Simulation summary

According to GGA-PBE, MoWTe4 in Pmmn (under uniaxial strain of -1.5% in the [001] direction) (remark: doubtful) has a reciprocal of the direction-averaged inverse hole effective mass of 0.674 m_e. According to GGA-PBEsol, NiPdSi2 in P4mm (pressure: 1.5 GPa) has an electronic density of states near the Fermi level (within about 0.2 eV) of 0.281 states/eV per atom and a mean carrier speed at the Fermi energy of 6.394 10⁵ m/s.